First-principles data

| Compound | Symmetry | Theory | Remark | Result |
|---|---|---|---|---|
| KLiCdS₂ | P2/c, #13 | LMBJ | doubtful | hole effective mass m_h* harmonically averaged over directions 1.371 m_0 |
| Na₂Tl₂Se₅S | Cm, #8 | HSE06 | - | theoretical electronic band gap 1.23 eV |
| Ti₂Ru₃Sn | P-3m1, #164 | HSE06 | - | enthalpy of formation -0.91 eV/atom |
| MgPdCuSi | F-43m | r2SCAN | - | a-axis lattice constant 6.045 Å; calculated density 6.686 g/cm³; average nearest-neighbor distance ⟨d_NN⟩ 2.618 Å |
| ScGa₄N₅ | I-4m2, #119 | B3PW91 | - | theoretical E_g^dir 3.562 eV |
| KNaTeBr₆ | P312, #149 | PET-OMat-S (machine-learned potential) | - | elastic constant C44 3.57 GPa; ν (Hill average) 0.330; speed of sound (longitudinal, polycrystalline) 2.015 km/s; v_t (polycrystal) 1.014 km/s; θ_D^el 99.90 K |
| KNa₂SbSe₃S | Cm, #8 | PBEsol | - | hole effective mass m_h* harmonically averaged over directions 0.939 m_0; polycrystalline shear modulus in the Voigt-Reuss-Hill approximation 10.30 GPa; Young's modulus (Voigt–Reuss–Hill average) 25.65 GPa; ν (Hill average) 0.245; speed of sound (longitudinal, polycrystalline) 2.885 km/s |
| Zr₂CN | Pmma, #51 | r2SCAN | - | λ_ep 0.985; electron mean free path (EMFP) at 300 K 3.426 nm |